Calculated properties

| crystal | system | theory | remark | long-range migration barrier from the deepest site (charge +2) [eV] |
|---|---|---|---|---|
| O-vacancy defect in low-density a-InGaZnO₄ (4.75 g cm⁻³) | 168-atom cell, configuration 1 | hybrid DFT (HSE06) | a learned potential made the glass; not checked against measurements | 1.52 |